{"formula": "reaction Ir(CH3C(O)CHC(CH2)O)(acac)* → Ir(acac)* + CH3C(O)CHC(CH2)O* on Al/Ir-terminated IrAl(110)", "case": "acac: acetylacetonate", "xc": "RPBE//rev-vdW-DF2", "activation energy from the adsorbed reactant [eV]": 0.44}
{"formula": "the reaction Ti(CH3CH(CH3)O)4* → Ti(CH3CH(CH3)O)3* + CH3CH(CH3)O* on Si-terminated C54-TiSi2(111) precovered with 13.2 H per nm²", "case": "1.82 nm² cell", "xc": "r2SCAN+rVV10//rev-vdW-DF2", "remark": "the same calculation in rev-vdW-DF2 missed its lab check on clean surfaces' barriers; the surface itself rearranges; the layer has a lower arrangement that the search missed; the saddle has no imaginary mode on a rigid slab; the search may have missed a lower arrangement of the layer; may include a further rebuilding of the surface", "activation energy from the adsorbed reactant [eV]": 1.45}
{"formula": "elementary step SiI2OCH(CH3)2* → SiIOCH(CH3)2* + I* at the Si/Ti-terminated (0001) surface of Ti5Si3", "xc": "optB88-vdW//rev-vdW-DF2", "remark": "the same calculation in rev-vdW-DF2 missed its lab check; the program warned about an electronic state; the barrier may be far too high, as the path may not begin at the reactant's lowest pose", "activation energy from the adsorbed reactant [eV]": 0.63}
{"formula": "SiH(CH3)3* → Si(CH3)3* + H* on Ru(0001) already carrying 5.9 × 10¹⁴ Cl adatoms/cm²", "case": "1.02 nm² surface supercell", "xc": "optB88-vdW//rev-vdW-DF2", "remark": "the same calculation in rev-vdW-DF2 missed its lab check on clean surfaces' barriers", "activation energy from the adsorbed reactant [eV]": 0.35}
{"formula": "the reaction Al(dmap)Cl2* → AlCl2* + dmap* on Al-terminated NiAl(100)", "case": "dmap: 1-dimethylamino-2-propoxide", "xc": "rev-vdW-DF2", "remark": "this method missed its lab check; only an estimate, as no saddle converged; further bonds break past the saddle", "activation energy from the adsorbed reactant [eV]": 1.45, "E_TS − E(gas-phase reactant) [eV]": -1.18}
{"formula": "the reaction Hf(NH3)Cl3* → Hf(HCl)(NH2)Cl2* on Hf/N-terminated HfN(100)", "xc": "optB88-vdW//rev-vdW-DF2", "remark": "the same calculation in rev-vdW-DF2 missed its lab check", "activation energy from the adsorbed reactant [eV]": 1.68}
{"formula": "SiH3Cl* → SiH2Cl* + H* step on Co/Si-terminated CoSi(100) carrying 0.6 preadsorbed 1,4-diisopropyl-1,4-diazabutadiene (iPr-dad) ligands per nm²", "case": "1.56 nm² cell, iPr-dad: 1,4-diisopropyl-1,4-diazabutadiene", "xc": "rev-vdW-DF2", "remark": "this method missed its lab check on clean surfaces' barriers; it may split as it lands", "activation energy from the adsorbed reactant [eV]": 0.33}
{"formula": "Cu–CF3C(O)CC(CF3)O bond cleavage in Cu(CF3C(O)CC(CF3)O)*, giving Cu* and CF3C(O)CC(CF3)O*, on Al/Cu-terminated η2-CuAl(001) (axes b < c < a)", "xc": "optB88-vdW//rev-vdW-DF2", "remark": "the same calculation in rev-vdW-DF2 missed its lab check; an earlier saddle may be higher", "activation energy from the adsorbed reactant [eV]": 0.22}
{"formula": "reaction Ni(tmeda)Cl2* → NiCl2* + tmeda* on Ni/Si-terminated NiSi(111) precovered with 2.6 H per nm²", "case": "1.54 nm² cell, tmeda: tetramethylethylenediamine", "xc": "optB88-vdW//rev-vdW-DF2", "remark": "the same calculation in rev-vdW-DF2 missed its lab check on clean surfaces' barriers; an adsorbed state may be short-lived; the path may rise further; only an estimate, as no saddle converged", "activation energy from the adsorbed reactant [eV]": 0.29}
{"formula": "HCHO* → HCO* + H* on Mo(110) precovered with 3.6 PF3/nm²", "case": "1.12 nm² surface supercell", "xc": "r2SCAN+rVV10//rev-vdW-DF2", "remark": "the same calculation in rev-vdW-DF2 missed its lab check on clean surfaces' barriers", "activation energy from the adsorbed reactant [eV]": 0.51, "reverse activation energy relative to the separately adsorbed products [eV]": 0.90, "change in transition-state energy from the clean surface, with both energies relative to the gas [eV]": 0.03}
{"formula": "surface reaction CH3OH* → CH3* + OH* on the (111) facet of Ir precovered with 3.1 acac nm⁻²", "case": "1.61 nm² cell, acac: acetylacetonate", "xc": "optB88-vdW//rev-vdW-DF2", "remark": "the same calculation in rev-vdW-DF2 missed its lab check on clean surfaces' barriers; the layer has a lower arrangement that the search missed; the search may have missed a lower arrangement of the layer; only an estimate, as no saddle converged", "activation energy from the adsorbed reactant [eV]": 1.69, "E_TS − E(gas-phase reactant) [eV]": 1.18}
{"formula": "the reaction CH2* → CH* + H* on Al-terminated D023-ZrAl3(110)", "xc": "RPBE//rev-vdW-DF2", "activation energy from the adsorbed reactant [eV]": 1.36}
{"formula": "decomposition of adsorbed Si3H8 to adsorbed SiH3SiH2SiH2 and adsorbed H on silicon-terminated tetragonal WSi2(112) with 9.6 extra silicon atoms preadsorbed per square nanometer", "case": "1.24 nm² surface supercell", "xc": "RPBE//rev-vdW-DF2", "remark": "the reactant is unbound in this method, so this means little", "activation energy from the adsorbed reactant [eV]": 0.47}
{"formula": "TaI* → Ta* + I* on Al-terminated Al3Ta(110) with 9.3 C/nm² precoverage", "case": "1.4 nm² surface supercell", "xc": "optB88-vdW//rev-vdW-DF2", "remark": "the same calculation in rev-vdW-DF2 missed its lab check on clean surfaces' barriers; the surface itself rearranges; the layer rearranges into a lower form than its reference; the layer has a lower arrangement that the search missed; counts from the reactant's rearranged layer; the search may have missed a lower arrangement of the layer; may include a further rebuilding of the surface", "activation energy from the adsorbed reactant [eV]": 0.63}
{"formula": "reaction Ti(N(CH3)2)(NH3)(Cp)* → Ti(N(CH3)2)(Cp)* + NH3* on N/Ti-terminated TiN(100)", "xc": "RPBE//rev-vdW-DF2", "remark": "the top lies below the separated reactants or products", "activation energy from the adsorbed reactant [eV]": -0.02}
{"formula": "the reaction chd* → cyclo[CH2CHCHCHCHCH]* + H* on Rh(111) precovered with 6.0 Cl per nm²", "case": "1.01 nm² cell, chd: 1,3-cyclohexadiene", "xc": "RPBE//rev-vdW-DF2", "remark": "the layer rearranges into a higher form than its reference, and a lower one may exist; the reactant is unbound in this method, so this means little", "activation energy from the adsorbed reactant [eV]": 0.43}
{"formula": "the reaction SiF4* → SiF3* + F* on Si-terminated ZrSi2(021) (axes c < a < b)", "xc": "r2SCAN+rVV10//rev-vdW-DF2", "remark": "the same calculation in rev-vdW-DF2 missed its lab check; DFT didn't follow the whole path", "activation energy from the adsorbed reactant [eV]": 0.27, "E_TS − E(gas-phase reactant) [eV]": 0.02}
{"formula": "reaction TaH(NH2)Cp2* → TaHCp2* + NH2* on N-terminated ε-TaN(10-11)", "xc": "rev-vdW-DF2", "remark": "this method missed its lab check; an adsorbate's ring lies on the surface, and has nearly left its metal", "activation energy from the adsorbed reactant [eV]": 1.08}
{"formula": "reaction AlH2(EtCp)* → AlH2* + (EtCp)* on Al-terminated Ni2Al3(10-11)", "xc": "r2SCAN+rVV10//rev-vdW-DF2", "remark": "the same calculation in rev-vdW-DF2 missed its lab check; an adsorbate's ring lies on the surface, and has nearly left its metal", "activation energy from the adsorbed reactant [eV]": 0.63}
{"formula": "CH3F* → CH3* + F* step on the (101) face of Al/Cu-terminated θ-CuAl2", "xc": "r2SCAN+rVV10//rev-vdW-DF2", "remark": "the same calculation in rev-vdW-DF2 missed its lab check", "activation energy from the adsorbed reactant [eV]": 0.34, "E_TS − E(gas-phase reactant) [eV]": 0.11}
{"formula": "reaction Ti(CH3)Cl3* → TiCl3* + CH3* on Al-terminated γ-TiAl(110) precovered with 17.5 Al per nm²", "case": "1.37 nm² surface supercell", "xc": "r2SCAN+rVV10//rev-vdW-DF2", "remark": "the same calculation in rev-vdW-DF2 missed its lab check on clean surfaces' barriers; the path may rise further; only an estimate, as no saddle converged; the slab's lower magnetic state isn't used", "activation energy from the adsorbed reactant [eV]": 0.06, "E_TS − E(gas-phase reactant) [eV]": -0.34}
{"formula": "the reaction AlH(CH3)2* → AlH(CH3)* + CH3* on Al/Rh-terminated RhAl(110) precovered with 3.0 CH2CHCH2 per nm²", "case": "1.01 nm² cell", "xc": "RPBE//rev-vdW-DF2", "remark": "the saddle has no imaginary mode on a rigid slab", "activation energy from the adsorbed reactant [eV]": 1.14, "reverse activation energy relative to the separately adsorbed products [eV]": 1.19, "E_TS − E(gas-phase reactant) [eV]": -0.10}
{"formula": "reaction Ru(C6H6)(chd)* → Ru(cyclo[CH2CHCHCHCHCH])(C6H6)* + H* on Al-terminated RuAl(100) precovered with 14.9 Al per nm²", "case": "1.61 nm² cell, chd: 1,3-cyclohexadiene", "xc": "RPBE//rev-vdW-DF2", "remark": "the barrier may be too high, as the path starts above the reactants' lowest state; the layer is metastable; the barrier may be too low, as DFT didn't follow the whole path; the reactant is unbound in this method, so this means little", "activation energy from the adsorbed reactant [eV]": 0.81}
{"formula": "the reaction SiH3SiH2SiH2* → SiH3SiH2* + SiH2* on Si-terminated HfSi(210) (axes b < c < a)", "xc": "rev-vdW-DF2", "remark": "this method missed its lab check; an adsorbate has partly split; the saddle has no imaginary mode on a rigid slab", "activation energy from the adsorbed reactant [eV]": 0.22}
{"formula": "the reaction CH3C(CH3)OH* → CH3C(CH3)O* + H* on Pt(111)", "xc": "RPBE//rev-vdW-DF2", "activation energy from the adsorbed reactant [eV]": 0.93}
{"formula": "reaction RuCl2(CO)3* → RuCl2(CO)2* + CO* on Ru/Si-terminated CsCl-type RuSi(110) precovered with 10.3 H per nm²", "case": "0.97 nm² surface supercell", "xc": "r2SCAN+rVV10//rev-vdW-DF2", "remark": "the same calculation in rev-vdW-DF2 missed its lab check on clean surfaces' barriers", "activation energy from the adsorbed reactant [eV]": 0.46, "E_TS − E(gas-phase reactant) [eV]": -2.19, "change in transition-state energy from the clean surface, with both energies relative to the gas [eV]": 0.70}
{"formula": "dissociation of adsorbed SiHCH3 into adsorbed CH3 and SiH on the Si-terminated Mo5Si3(110) surface", "xc": "r2SCAN+rVV10//rev-vdW-DF2", "remark": "the same calculation in rev-vdW-DF2 missed its lab check", "activation energy from the adsorbed reactant [eV]": 1.56}